| Compound | Space group | System | Theory | Remark | Result |
|---|---|---|---|---|---|
| K2PtI3Br | Amm2, #38 | - | DFT (LDA) | doubtful: it includes the strain energy of another functional's geometry | energy of mixing ΔE_mix (reference states: K2PtBr4 and K2PtI4, both in space group P4/mmm) 1.137 meV/atom |
| InSnTe | R-3m, #166 | 2D slab, 2 layers | r²SCAN+D3(BJ) | - | avg. NN distance rNN 2.814 Å; thickness between the outermost atoms 21.79 Å; average interlayer spacing 12.58 Å |
| HfCrAl4 | Pmma | - | DFT (PBEsol) | - | D(E) averaged from about 0.4 eV below to about 0.4 eV above EF 0.569 states/eV per atom; degree of spin polarisation around EF -7.87 %; max. atomic spin moment ms 0.986 μ_B |
| YLuGe2O7 | C2, #5 | - | DFT (r2SCAN) | - | θD from elastic constants 419.1 K |
| Cu3AgCd2I8 | C2 | - | DFT (PBEsol) | - | theoretical band gap Eg 1.29 eV |
| BaSO4 | Pnma | (001) surface, 7.1 Å film | HSE12 | - | ionization potential 8.23 eV |
| FrAlPo2 | C2/c, #15 | (100) face, 11.2 Å film | DFT (PBEsol) | - | ionization potential 4.25 eV |
| Cd11RuTe12 | C2 | - | AM05 | doubtful: the moment doesn't fit the electron count, so bands are partly filled on this k-mesh | max. atomic spin moment ms 1.177 μ_B |
| Hf3GeO8 | P2/m | neutral O vacancy (site 4 of 4), 24-atom cell, from the pure elements | vdW-DF-cx | doubtful: it includes the strain energy of another functional's geometry | energy of formation 7.23 eV |
| Hf2NbS3Te3 | P3m1, #156 | neutral vacant tellurium site (site 3 of 3), 36-atom cell | v2-sregTM | - | D(E) averaged from about 0.4 eV below to about 0.4 eV above EF 0.497 states/eV per atom |
| copper niobate | P-1, #2 | (100) face, 7.3 Å film | DFT (PBEsol) | not the ground state | E_surf 0.68 J m⁻² |
| HfPtAl | P-62c, #190 | zirconium atom occupying a hafnium lattice site, 1 in 12 | hybrid DFT (HSE06) | - | substitution energy E_sub -0.08 eV |
| SrTi4O8 | R-3m, #166 | zirconium atom occupying a titanium lattice site (site 1 of 2), 1 in 8 | DFT (PBEsol) | - | D(E) averaged from about 0.4 eV below to about 0.4 eV above EF 0.575 states/eV per atom |
| Hf3Ti2NbCoSb2 | Amm2, #38 | - | DFT (PBEsol) | - | longitudinal wave velocity of the polycrystalline aggregate 4.862 km/s; polycrystalline transverse sound velocity 2.704 km/s; θD from elastic constants 338.4 K |
| ScFeSi | P4/nmm, #129 | neutral scandium self-interstitial, 24-atom cell | DFT (r2SCAN) | - | D(E) averaged from about 0.4 eV below to about 0.4 eV above EF 0.669 states/eV per atom |
| Sc4ZrCu | P4/mmm, #123 | neutral nitrogen interstitial, 24-atom cell, from the pure elements | hybrid DFT (HSE06) | doubtful: it includes the strain energy of another functional's geometry | energy of formation -3.99 eV |